Simulation summary

| compound | symmetry | system | functional | unrelaxed formation energy [eV] |
|---|---|---|---|---|
| Co₃Si | P6₃/mmc | neutral silicon vacancy defect, Si-rich limit | DFT (r2SCAN) | 2.49 |